amorphous Si3N4 surface with 4.3 NH2 nm⁻² and 4.3 NH nm⁻², reaction N-H* + HfCpCl3 → N-Hf(C5H5)Cl2* + HCl (HfCpCl3 = trichloro(cyclopentadienyl)hafnium) at a full inhibitor layer of acetylacetone (enol) (bound by Hacac + NH2* → C5H7O2* + NH3; 3.4 per nm²), 1.16 nm² cell, gas at 10 Pa by transition-state theory on ωB97M-V//r2SCAN+rVV10 (remark: not checked against measurements; from a constrained structure, not a true saddle; its edge-sharing tetrahedra may be unusually reactive; one patch of a glass that a learned potential made; the final products' energy is unknown; the slab has a lower form; with estimated vibrations) → log₁₀ of the net reaction rate per surface site (s⁻¹) at 150 °C, side reactions ignored -61.9, log₁₀ of the net reaction rate per surface site (s⁻¹) at 250 °C, side reactions ignored -50.8, log₁₀ of the net reaction rate per surface site (s⁻¹) at 350 °C, side reactions ignored -43.2
indium zinc oxide (amorphous, 1 In per 2 Zn), O atom (neighbours Zn at 1.91 Å (which has 3 O), Zn at 1.92 Å (4 O), Zn at 2.05 Å (4 O), In at 2.13 Å (6 O); 2.56 Å from the defect) at an O vacancy holding one H (charge +1; as H on metal; the missing O was bonded to 2 In and 2 Zn; nearest metals Zn at 1.9 Å, In at 2.1 Å, In at 2.3 Å, Zn at 2.9 Å and Zn at 3.5 Å) by LAK on r2SCAN geometries (remark: such values missed their lab check; a learned potential made the glass; the sign means little, as η is near 1) → C_Q(¹⁷O) -1.99 MHz, asymmetry parameter of the nuclear quadrupole interaction 0.96
gas-phase dissociation SnH2(PMe3) → SnH(PMe3) + H by PBE0-D3(BJ)//ωB97X-D3(BJ) (remark: not checked against measurements) → 0 K bond dissociation energy 2.59 eV
isolated slab of 12 cation layers cleaved from bulk α-Al2O3 (corundum, R-3c) along the (10-10) plane, indexed on a 4.8 × 4.8 × 13.0 Å cell, with 3 × (O replaced by NH) on each face per 62 Å² cell by r2SCAN on r2SCAN+rVV10 geometries (remark: not checked against measurements; sensitive to the arrangement of H) → abs(E_vac(top face) − E_vac(bottom face)) 0.00 eV
reaction NiO(dmap)* → Ni(dmap)* + O* on Ni(111), dmap: 1-dimethylamino-2-propoxide by RPBE//rev-vdW-DF2 (remark: this method puts whole depositions too far uphill) → energy change of the surface reaction, each species adsorbed on its own 0.03 eV
Langmuir–Hinshelwood step MoO2Br2* + Si(CH3)3* → MoO2Br* + SiBr(CH3)3* on Mo(110) by rev-vdW-DF2 (remark: this method puts whole depositions too far uphill) → energy change of the surface reaction, each species adsorbed on its own 1.54 eV
one Na atom on a free-standing h-BN sheet, one layer thick, with a 21.8° grain boundary built from 5-7 dislocation cores with B-B bonds by r2SCAN+rVV10 (remark: this method missed its lab check) → binding energy at the global-minimum site with respect to the free atom, positive if bound 0.37 eV, energy at the penetration transition state, referenced to the free atom 5.51 eV, formation energy at the most stable site, referenced to bulk Na 0.76 eV, saddle-point energy for Na permeation through the sheet, relative to bulk Na 6.64 eV, ΔE at the most stable site, relative to an adatom on the defect-free sheet -0.23 eV, energy relative to an adatom on the pristine sheet at the transition state for passing through 5.65 eV
MgO (space group Fm-3m, No. 225), Mg vacancy defect (Vac_Mg), charge 0, spin 1, about D4h symmetry, nucleus: Mg with 6 O at 2.01 to 2.23 Å, 2.23 Å from the atom with the most spin, mean of 2 alike by DD-PBE0 on HSE06 geometries (remark: HSE06, which gave the structure, may spread the hole too far; the isotropic part lacks core polarization) → ²⁵Mg isotropic hyperfine coupling constant 2.52 MHz, ²⁵Mg axial hyperfine parameter b (A∥ = a + 2b) -0.49 MHz